Computed values

Calculations on the (001) surface of C22H18CuN10O14S4 (space group P-1) (ending in O (out of OH) over H, N, O (out of ON), O, half a plane of C, C, N (out of NH), half a plane of C, O, CO, ONH, CO (out of COH) and C and, on the other side, ending in H (out of COH) over half a plane of C, H (out of NH), NH, half a plane of C, N (out of ON), H, H (out of OH) and H) with r2SCAN+rVV10 yield an average surface energy of 0.24 J m⁻², an occupied surface-state energy referenced to the valence band top of 0.22 eV, an energy of the lowest unoccupied surface state below the CBM of 0.31 eV and a mean tensile surface stress averaged over in-plane directions of 0.1 N/m. With RPA+ on r2SCAN's orbitals, we obtain for N$_\text{i}$ migration in ZnO (singly positive, unpaired electrons: 2) (remark: this method missed its lab check) a 3D migration barrier of 2.71 eV. Calculations on C on As's site next to Zn on Ga's site in CuAu-I ordered InGaAs2 (space group P-4m2) (an ordered alloy) with DFT-HSE06 (remark: at or just beyond a band edge in HSE06) yield a (-1/-2) thermodynamic transition level above the valence band edge of -0.09 eV and a (-1/-2) thermodynamic transition level below the conduction band edge of 0.71 eV. Calculations on F replacing O in walstromite (Ca$_2$BaSi$_3$O$_9$) (site 2i at 0.4 0.11 0.23) with DFT-HSE06 yield a (+1/-1) thermodynamic transition level above the valence band edge of 4.89 eV and a (+1/-1) thermodynamic transition level below the conduction band edge of 1.62 eV.